First-principles data

Th3Sb4 (space group I-43d), holes
functional: r²SCAN with spin–orbit coupling
remark: The undoped crystal's own electrons and holes change the coefficient by 10 μV/K or more up to 10¹⁹ per cm³ at 300 K, up to 10²⁰ at 600 K and up to 10²⁰ at 900 K, and the second set's often at heavier doping and lower temperature too. Those values hang on the gap, and on giving electrons and holes the same relaxation time. r2SCAN usually makes a gap too narrow. HSE06 gives these bands a gap of 0.07 eV
absolute Seebeck coefficient S(T = 600 K) at doping level N = 1e+18 cm⁻³: 9 μV K⁻¹
absolute Seebeck coefficient S(T = 600 K) at doping level N = 1e+19 cm⁻³: 50 μV K⁻¹
absolute Seebeck coefficient S(T = 600 K) at doping level N = 1e+20 cm⁻³: 208 μV K⁻¹
absolute Seebeck coefficient S(T = 600 K) at doping level N = 1e+21 cm⁻³: 97 μV K⁻¹

Sr2La2MgTi3O12 (space group P1), electrons in the conduction band
functional: r²SCAN with spin–orbit coupling
absolute Seebeck coefficient S(T = 600 K) at doping level N = 1e+18 cm⁻³: -625 μV K⁻¹
absolute Seebeck coefficient S(T = 600 K) at doping level N = 1e+19 cm⁻³: -427 μV K⁻¹
absolute Seebeck coefficient S(T = 600 K) at doping level N = 1e+20 cm⁻³: -229 μV K⁻¹
absolute Seebeck coefficient S(T = 600 K) at doping level N = 1e+21 cm⁻³: -53 μV K⁻¹

Hg2SnSiAs4 (space group I-4), holes
functional: r²SCAN with spin–orbit coupling
remark: The undoped crystal's own electrons and holes change the coefficient by 10 μV/K or more up to 10¹⁹ per cm³ at 300 K, up to 10²⁰ at 600 K and up to 10²⁰ at 900 K, and the second set's often at heavier doping and lower temperature too. Those values, of which some even have their sign reversed, hang on the gap, and on giving electrons and holes the same relaxation time. r2SCAN usually makes a gap too narrow
absolute Seebeck coefficient S(T = 600 K) at doping level N = 1e+18 cm⁻³: -33 μV K⁻¹
absolute Seebeck coefficient S(T = 600 K) at doping level N = 1e+19 cm⁻³: 79 μV K⁻¹
absolute Seebeck coefficient S(T = 600 K) at doping level N = 1e+20 cm⁻³: 192 μV K⁻¹
absolute Seebeck coefficient S(T = 600 K) at doping level N = 1e+21 cm⁻³: 82 μV K⁻¹

CuGa3As2Se2 (space group P-4m2), holes
functional: r²SCAN with spin–orbit coupling
remark: The undoped crystal's own electrons and holes change the coefficient by 10 μV/K or more up to 10¹⁹ per cm³ at 600 K and up to 10²⁰ at 900 K, and the second set's often at heavier doping and lower temperature too. Those values, of which some even have their sign reversed, hang on the gap, and on giving electrons and holes the same relaxation time. r2SCAN usually makes a gap too narrow. HSE06 gives these bands a gap of 0.91 eV
absolute Seebeck coefficient S(T = 600 K) at doping level N = 1e+18 cm⁻³: -79 μV K⁻¹
absolute Seebeck coefficient S(T = 600 K) at doping level N = 1e+19 cm⁻³: 388 μV K⁻¹
absolute Seebeck coefficient S(T = 600 K) at doping level N = 1e+20 cm⁻³: 256 μV K⁻¹
absolute Seebeck coefficient S(T = 600 K) at doping level N = 1e+21 cm⁻³: 110 μV K⁻¹

chalcopyrite AgGaTe2, holes
functional: r²SCAN with spin–orbit coupling
remark: The undoped crystal's own electrons and holes change the coefficient by 10 μV/K or more up to 10¹⁸ per cm³ at 900 K, and the second set's often at heavier doping and lower temperature too. Those values hang on the gap, and on giving electrons and holes the same relaxation time. r2SCAN usually makes a gap too narrow. HSE06 gives these bands a gap of 1.05 eV
absolute Seebeck coefficient S(T = 600 K) at doping level N = 1e+18 cm⁻³: 515 μV K⁻¹
absolute Seebeck coefficient S(T = 600 K) at doping level N = 1e+19 cm⁻³: 325 μV K⁻¹
absolute Seebeck coefficient S(T = 600 K) at doping level N = 1e+20 cm⁻³: 166 μV K⁻¹
absolute Seebeck coefficient S(T = 600 K) at doping level N = 1e+21 cm⁻³: 61 μV K⁻¹

Cu6TaVS8 (space group P-4m2), holes
functional: HSE06 with spin–orbit coupling
absolute Seebeck coefficient S(T = 600 K) at doping level N = 1e+18 cm⁻³: 687 μV K⁻¹
absolute Seebeck coefficient S(T = 600 K) at doping level N = 1e+19 cm⁻³: 490 μV K⁻¹
absolute Seebeck coefficient S(T = 600 K) at doping level N = 1e+20 cm⁻³: 295 μV K⁻¹
absolute Seebeck coefficient S(T = 600 K) at doping level N = 1e+21 cm⁻³: 121 μV K⁻¹

Ba2Ca3Bi4 (space group P21/c), holes
functional: HSE06 with spin–orbit coupling
absolute Seebeck coefficient S(T = 600 K) at doping level N = 1e+18 cm⁻³: 193 μV K⁻¹
absolute Seebeck coefficient S(T = 600 K) at doping level N = 1e+19 cm⁻³: 300 μV K⁻¹
absolute Seebeck coefficient S(T = 600 K) at doping level N = 1e+20 cm⁻³: 161 μV K⁻¹
absolute Seebeck coefficient S(T = 600 K) at doping level N = 1e+21 cm⁻³: 27 μV K⁻¹

TeSe2O6 (space group P21/c), electrons in the conduction band
functional: r²SCAN with spin–orbit coupling
absolute Seebeck coefficient S(T = 600 K) at doping level N = 1e+18 cm⁻³: -553 μV K⁻¹
absolute Seebeck coefficient S(T = 600 K) at doping level N = 1e+19 cm⁻³: -359 μV K⁻¹
absolute Seebeck coefficient S(T = 600 K) at doping level N = 1e+20 cm⁻³: -194 μV K⁻¹
absolute Seebeck coefficient S(T = 600 K) at doping level N = 1e+21 cm⁻³: -94 μV K⁻¹

AgBiOS (space group P4/nmm), holes
functional: HSE06 with spin–orbit coupling
absolute Seebeck coefficient S(T = 600 K) at doping level N = 1e+18 cm⁻³: 674 μV K⁻¹
absolute Seebeck coefficient S(T = 600 K) at doping level N = 1e+19 cm⁻³: 476 μV K⁻¹
absolute Seebeck coefficient S(T = 600 K) at doping level N = 1e+20 cm⁻³: 282 μV K⁻¹
absolute Seebeck coefficient S(T = 600 K) at doping level N = 1e+21 cm⁻³: 118 μV K⁻¹

beta-LiAl (space group Fd-3m), electrons in the conduction band
functional: r²SCAN with spin–orbit coupling
remark: The undoped crystal's own electrons and holes change the coefficient by 10 μV/K or more up to 10²¹ per cm³ at 300 K, up to 10²¹ at 600 K and up to 10²¹ at 900 K, and the second set's often at heavier doping and lower temperature too. Those values hang on the overlap, and on giving electrons and holes the same relaxation time. r2SCAN can close a real gap. HSE06 gives these bands no gap
absolute Seebeck coefficient S(T = 600 K) at doping level N = 1e+18 cm⁻³: -24 μV K⁻¹
absolute Seebeck coefficient S(T = 600 K) at doping level N = 1e+19 cm⁻³: -24 μV K⁻¹
absolute Seebeck coefficient S(T = 600 K) at doping level N = 1e+20 cm⁻³: -27 μV K⁻¹
absolute Seebeck coefficient S(T = 600 K) at doping level N = 1e+21 cm⁻³: -43 μV K⁻¹

monoclinic AlNbO4 (space group C2/m), electrons in the conduction band
functional: r²SCAN with spin–orbit coupling
absolute Seebeck coefficient S(T = 600 K) at doping level N = 1e+18 cm⁻³: -705 μV K⁻¹
absolute Seebeck coefficient S(T = 600 K) at doping level N = 1e+19 cm⁻³: -507 μV K⁻¹
absolute Seebeck coefficient S(T = 600 K) at doping level N = 1e+20 cm⁻³: -310 μV K⁻¹
absolute Seebeck coefficient S(T = 600 K) at doping level N = 1e+21 cm⁻³: -131 μV K⁻¹

Ag2AlBS4 (space group I-4), holes
functional: HSE06 with spin–orbit coupling
absolute Seebeck coefficient S(T = 600 K) at doping level N = 1e+18 cm⁻³: 732 μV K⁻¹
absolute Seebeck coefficient S(T = 600 K) at doping level N = 1e+19 cm⁻³: 534 μV K⁻¹
absolute Seebeck coefficient S(T = 600 K) at doping level N = 1e+20 cm⁻³: 339 μV K⁻¹
absolute Seebeck coefficient S(T = 600 K) at doping level N = 1e+21 cm⁻³: 165 μV K⁻¹

AgGe2BO6 (space group C2/c), electrons in the conduction band
functional: r²SCAN with spin–orbit coupling
absolute Seebeck coefficient S(T = 600 K) at doping level N = 1e+18 cm⁻³: -466 μV K⁻¹
absolute Seebeck coefficient S(T = 600 K) at doping level N = 1e+19 cm⁻³: -271 μV K⁻¹
absolute Seebeck coefficient S(T = 600 K) at doping level N = 1e+20 cm⁻³: -105 μV K⁻¹

Sr3In(BO3)3 (space group R-3), electrons in the conduction band
functional: HSE06 with spin–orbit coupling
absolute Seebeck coefficient S(T = 600 K) at doping level N = 1e+18 cm⁻³: -514 μV K⁻¹
absolute Seebeck coefficient S(T = 600 K) at doping level N = 1e+19 cm⁻³: -318 μV K⁻¹
absolute Seebeck coefficient S(T = 600 K) at doping level N = 1e+20 cm⁻³: -140 μV K⁻¹
absolute Seebeck coefficient S(T = 600 K) at doping level N = 1e+21 cm⁻³: -31 μV K⁻¹

Ti3TeO8 (space group P1), electrons in the conduction band
functional: HSE06 with spin–orbit coupling
absolute Seebeck coefficient S(T = 600 K) at doping level N = 1e+18 cm⁻³: -788 μV K⁻¹
absolute Seebeck coefficient S(T = 600 K) at doping level N = 1e+19 cm⁻³: -590 μV K⁻¹
absolute Seebeck coefficient S(T = 600 K) at doping level N = 1e+20 cm⁻³: -391 μV K⁻¹
absolute Seebeck coefficient S(T = 600 K) at doping level N = 1e+21 cm⁻³: -195 μV K⁻¹

LaY7O12 (space group C2/c), holes
functional: HSE06 with spin–orbit coupling
absolute Seebeck coefficient S(T = 600 K) at doping level N = 1e+18 cm⁻³: 799 μV K⁻¹
absolute Seebeck coefficient S(T = 600 K) at doping level N = 1e+19 cm⁻³: 600 μV K⁻¹
absolute Seebeck coefficient S(T = 600 K) at doping level N = 1e+20 cm⁻³: 402 μV K⁻¹
absolute Seebeck coefficient S(T = 600 K) at doping level N = 1e+21 cm⁻³: 203 μV K⁻¹